Calculated properties

Si(111) surface with each topmost Si atom bonded to one H atom, etch step (*Si)SiH2F + HF(g) + H2O(g) → *SiH + H2O(g) + SiH2F2(g) (HF breaking the last Si-Si back bond, with H2O as the proton's relay), 1.15 nm² cell / r²SCAN+rVV10 / ZPE correction to the activation energy from the adsorbed state 0.02 eV / zero-point correction to the barrier measured from the separated reactants 0.17 eV / zero-point correction ΔE_ZPE to the adsorption energy of the co-adsorbed reactant pair 0.16 eV / ΔZPE of reaction (isolated reactants to isolated products) 0.03 eV
hydroxylated α-cristobalite SiO2(101) (4.9 OH/nm², single silanols), etch step (*O)3Si(CH3) + HF(g) + H2O(g) → (*O)2SiF(CH3) + *OH + H2O(g) (HF breaking the Si-O back bond, with H2O as the proton's relay), 1.63 nm² cell / r²SCAN+rVV10 / ZPE correction to the activation energy from the adsorbed state 0.04 eV / zero-point correction to the barrier measured from the separated reactants 0.22 eV / zero-point correction ΔE_ZPE to the adsorption energy of the co-adsorbed reactant pair 0.19 eV / ΔZPE of reaction (isolated reactants to isolated products) 0.13 eV